First-principles data

With PET-OMat-S+D3(BJ) (machine-learned potential), we obtain for In2Al5GeSb6 [P1] (far pair) (remark: doubtful: the cells may differ in a second way, such as a distortion that only some of them made, so their differences needn't come from the stated change) a pair interaction energy (negative = attractive) of 0.254 eV.

Calculations on Ni_Fe in monoclinic FeAsO4 [#14] (1 in 8) with HSE (remark: not the ground state; doubtful: it includes the strain energy of another functional's geometry) yield a substitution energy E_sub of 2.84 eV.

Calculations on Al3 Ru2 [#139] with SCAN+rVV10 yield an electronic density of states near the Fermi level (within about 0.4 eV) of 0.280 states/eV per atom.

With r²SCAN, we obtain for Al1 Cd1 Mg1 Sc1 [#139] an electronic density of states near the Fermi level (within about 0.4 eV) of 0.406 states/eV per atom.

Calculations on Co6HfTi2Si6 [Fmmm] with HSE yield a calculated bandgap of 0.00 eV.

With r²SCAN, we obtain for Cu1 Ni2 O6 Te1 [#146] (remark: doubtful) an electronic density of states near the Fermi level (within about 0.4 eV) of 0.279 states/eV per atom, a DOS spin polarization near E_F of -93.63 % and a largest on-site spin moment of 1.654 μ_B.

Calculations on As1 Ni4 P3 Yb2 [#38] with r²SCAN (remark: doubtful: the average over energy may be far from the value at the Fermi level itself, and can even change the other way) yield an electronic density of states near the Fermi level (within about 0.4 eV) of 1.877 states/eV per atom.

Calculations on an ultrathin sheet of I2 Se2 Zr1 [#12] (3 layers) with rVV10 yield an energy of cleavage of 0.29 J/m2.

Calculations on Re_Nb in A15 Nb3Ir (1 in 24) with MACE-MPA-0 (machine-learned potential) yield a substitution energy E_sub of 0.54 eV.

Calculations on Nb1 Ta5 W1 [#8] with r²SCAN yield a density of 15.80 g/cc, an average distance from each atom to its closest neighbor of 2.791 angstrom, a lattice constant a of 10.39 angstrom, a unit cell dimension b of 3.274 angstrom, a unit-cell parameter c of 7.376 angstrom and a cell angle beta (conventional cell) of 98.39 degrees.

Calculations on Al1 Ga2 In3 N6 [#1] with r²SCAN yield a directionally averaged hole effective mass (harmonic mean) of 0.310 m_e, an optical transition energy (median) of 6.527 eV and an energy of mixing ΔE_mix (reference states: GaAl2N3 and GaIn2N3, both in space group Cc) of 26.01 meV/atom.

Calculations on Ge1 K1 La1 Se4 [#4] with r²SCAN yield a lattice constant a of 6.967 angstrom, a unit cell dimension b of 7.119 angstrom and a unit-cell parameter c of 9.049 angstrom.